DFT results

At the r²SCANh level, perovskite BiInO₃ (space group Pna2₁) shows an electronic permittivity of 5.11, a lowest optical vibration at Γ of 57 cm⁻¹ and a highest vibration at Γ, with the longitudinal shift of 612 cm⁻¹.
At the r²SCANh level, Hg5Zn7S12 (space group C2) shows an electronic permittivity of 6.22, a lowest optical vibration at Γ of 31 cm⁻¹ and a highest vibration at Γ, with the longitudinal shift of 336 cm⁻¹.
According to r2SCAN meta-GGA, ReO3-type CaHfF₆ has an electronic permittivity of 1.88, a lowest optical vibration of -7 cm⁻¹, a highest vibration at Γ, with the longitudinal shift of 643 cm⁻¹, a largest principal refractive index of 1.37 and a largest principal Born charge of Hf of 4.43 e.
At the r²SCANh level, cubic ScGa₇P₈ (space group F4̄3m) shows an electronic permittivity of 9.02, a lowest optical vibration at Γ of 72 cm⁻¹ and a highest vibration at Γ, with the longitudinal shift of 416 cm⁻¹.